r²SCAN predicts that TmPdZn [P-62m] has an elastic shear modulus of 26.4 GPa, a modulus of elasticity of 72.9 GPa, a transverse contraction ratio of 0.38, a volumetric mass density of 10.1 g/cc, a bulk modulus of 102 GPa and an A^U of 0.45.
r²SCAN gives hexagonal TaPtZn [P-62m] an elastic shear modulus of 95.4 GPa, a modulus of elasticity of 250 GPa, a transverse contraction ratio of 0.31, a volumetric mass density of 15.9 g/cc, a bulk modulus of 217 GPa and an A^U of 0.07.